Computed values

TaWNi₁₂Ga₂ in I4/mmm, tetragonal | DFT (r2SCAN) | crystallographic density Dx: 10.97 g/cm^3 | ⟨dNN⟩: 2.516 Å | lattice constant a: 5.070 Å | unit-cell edge length c: 14.23 Å | mean W–neighbor distance (12 nearest neighbors): 2.523 Å | mean Ta–neighbor distance (12 nearest neighbors): 2.542 Å